Formula  Symmetry  System  Method  Remark  Result
Ba2Cu3S5 (barium copper sulfide)  #65  -  DFT-r2SCAN  -  formation energy -1.06 eV/atom
CsAgCdO2 (cesium silver cadmium oxide)  #12  -  MACE-MPA-0 (machine-learned potential)  -  lowest optical phonon at the zone centre (negative if imaginary) 30.47 cm⁻¹
TaNb2Te6H3  #8  -  SevenNet-0+D3(BJ) (machine-learned potential)  -  lowest optical phonon at the zone centre (negative if imaginary) 25.10 cm⁻¹
LaNi2Si (lanthanum nickel silicide)  #59  -  DFT-PBEsol  -  bulk modulus 103 GPa
Pb4SnSe2Te3  #160  -1.5% biaxial strain parallel to (0001)  GFN1-xTB (tight binding)  -  lowest optical phonon at the zone centre (negative if imaginary) 33.82 cm⁻¹
BeZnS2 (beryllium zinc sulfide)  #115  -  rSCAN  -  volume 16.8 Å³/atom
intermetallic MgSn2  #15  -  DFT (LDA)  -  computed band gap 0.00 eV
Ag2AsPN4  I-4  -  DFT-HSE06  -  electron effective mass 0.32 m_e
Sc2Si  P-3m1  -  rVV10  -  volume 24.4 Å³/atom
NaLaIn2I6  R3  -  DFT-PBEsol  -  formation energy -1.17 eV/atom
HfV3B8 (hafnium vanadium boride)  #191  -  DFT-r2SCAN  -  resistivity at 300 K 10.7 μΩ cm
LiAgSe (lithium silver selenide)  #67  -  DFT-PBEsol  without LO-TO splitting  highest zone-center phonon 364 cm-1